First-principles data

HSE06 gives Mg₁₅CaGe₁₆AsN₃₁ [P1] a calculated band gap of 3.4 eV.

r2SCAN+rVV10 gives Cs3Ga2BTe2S4 [C2/c] a shear modulus of 6 GPa and a Young's modulus of 17 GPa.

r²SCAN predicts that TiZnSiO₅ [Cc] has a volume of 9 Å³/atom.

r2SCAN+rVV10 gives ordered In₀.₂₅Ga₀.₇₅Sb [Pmn2₁] a density of 5.64 g/cm³, an energy above competing phases of 17 meV/atom and a cohesive energy of 3.05 eV/atom.

r2SCAN+rVV10 gives MgSe [Pnma] (no spin) a volume of 22 Å³/atom.

r²SCAN gives ThCr2Si2-type Pd₂BaAs₂ (102) a work function of 3.8 eV.

HSE06 predicts that TiLuLaO₅ [Pnma] has a formation energy of -3.5 eV/atom.

r²SCAN predicts that TiCa₃O₅ [P4/mmm] has a formation energy of -3.3 eV/atom.

r²SCAN predicts that M-type GdTaO4 [C2/c] has a shear modulus of 73 GPa and a Young's modulus of 190 GPa.

r²SCAN predicts that Al₅Re₃Sm₄ [C222₁] has a volume of 20 Å³/atom.

r²SCAN gives WBa₂O₂N₂ [P2₁/c] a volume of 19 Å³/atom.

r²SCAN gives RuCaSb (001) [P4/nmm] a surface energy of 0.5 J/m2.

a learned potential, on slabs that it relaxed and DFT didn't predicts that SnIn₂ZnP₄ [I-42m] has a mean surface energy of the equilibrium shape, from slabs that a learned potential relaxed and DFT didn't of 0.96 J/m², a share of the equilibrium shape on its main form of face, from slabs that a learned potential relaxed and DFT didn't of 43 %, a flatness of the equilibrium shape, from slabs that a learned potential relaxed and DFT didn't of 1, an elongation of the equilibrium shape, from slabs that a learned potential relaxed and DFT didn't of 1.03 and a sphericity of the equilibrium shape, from slabs that a learned potential relaxed and DFT didn't of 0.95.

r²SCAN gives the (211) surface of A15 Zr3Au [Pm-3n] a surface energy of 1.8 J/m2.

the RPA on parting layers (on PBEsol's orbitals, with r2SCAN+D4's spacing and relaxation) gives CuAl₂O₄H [P2₁/c] an exfoliation energy by the RPA of 80.1 meV/Å².

r2SCAN+rVV10 predicts that the (10-10) surface of NiAs-type VTe [P63/mmc] has a surface energy of 1.0 J/m2.

HSE06 gives AlGa₃In₂As₆ [P1] a calculated band gap of 1.2 eV.

HSE06 predicts that BaSrCaH4Br2 [P4/nmm] has a calculated least direct gap of 2.80 eV and a calculated band gap with spin-orbit coupling of 2.55 eV.

r2SCAN+rVV10 predicts that GeS₂ (0001) [R-3m] has a surface energy of 0.1 J/m2.

r2SCAN+rVV10 gives Ga₈Zn₃O₃N₈HF (010) [Cmc2₁] a semilocal electron affinity of 6.45 eV and a semilocal ionisation energy of 8.03 eV.

r²SCAN gives Ta₃BiO₉ [Pnma] a shear modulus of 102 GPa and a Young's modulus of 253 GPa.

r²SCAN predicts that SiP [P4/m] has a mean surface energy of the equilibrium shape of 0.61 J/m², a share of the equilibrium shape on its main form of face of 70 %, a flatness of the equilibrium shape of 1, an elongation of the equilibrium shape of 1.76, a sphericity of the equilibrium shape of 0.85 and a formation energy of a 5 nm particle of -0.025 eV per atom.

r²SCAN gives Al₂Co [Fm-3m] a root-mean-square Fermi velocity of 6.16 10⁵ m/s, a plasma frequency along a of 6.55 eV, a plasma frequency along b of 6.55 eV and a plasma frequency along c of 6.55 eV.

HSE06 gives ZnMg₅O₆ [C2/m] a magnetic moment of 0.0 μB/atom.